crystal, space group, functional, density of electronic states g(E) within roughly 0.2 eV on either side of the Fermi level [states/eV per atom]
NiCoSi2, Pmc21, PBEsol, 0.336